Computed values

r2SCAN meta-GGA run on Sc₄AsSe₃ (R-3m), (01-18)-oriented surface finished: γ_surf = 0.55 J/m²